Simulation summary

MACE-MPA-0+D3(BJ) (machine-learned potential) gives In2TeS4 in C2/m (biaxially strained by -0.75% in the (001) plane) (remark: without LO-TO splitting) a top zone-centre optical mode of 337 cm^-1.